Simulation summary

Within r2SCAN, C4H5AgN4O3 [P21] is found to have a r2SCAN gap without the coupling of 2.31 eV. Within r2SCAN+U, NaAgPuBr₅ (sodium silver plutonium bromide) [C2/c, #15] is found to have a site moments (Pu) of 4.81 μB. U₅Na₇Si₄O₂₄ [P1̄, #2] was studied in r2SCAN+U, where its nearest neighbours (Si–O) equals 1.60 Å, its nearest neighbours (U–O) equals 1.88 Å and its nearest neighbours (Na–O) equals 2.28 Å. FeTi₆N₄ (iron titanium nitride) [Cmcm, #63] was studied in r2SCAN, where its shear modulus equals 156 GPa, its Young's modulus equals 385 GPa, its Poisson ratio equals 0.24, its density equals 5.56 g/cm³, its hydrostatic bulk modulus equals 243 GPa and its universal anisotropy index equals 0.04.